Calculated properties

| Crystal | Symmetry | Case | Method | Remark | Result |
|---|---|---|---|---|---|
| CsCl-type PdCu | - | - | revPBE | doubtful | density of states within about 0.2 eV of the Fermi level 0.657 states/eV per atom |
| Li3Hg | Fm-3m | +1.6% biaxial strain in the (110) plane | revPBE | - | density of states within about 0.2 eV of the Fermi level 0.416 states/eV per atom; mean Fermi velocity 7.921 10⁵ m/s |
| LuCdGe | P6_3mc | - | DFT-PBEsol | - | density of states within about 0.2 eV of the Fermi level 0.366 states/eV per atom |
| CrMoC2 | R-3m | - | DFT-PBE | - | density of states within about 0.2 eV of the Fermi level 0.511 states/eV per atom; mean Fermi velocity 3.668 10⁵ m/s; spin polarisation near the Fermi level 30.25 %; largest spin moment on one atom 1.767 μB |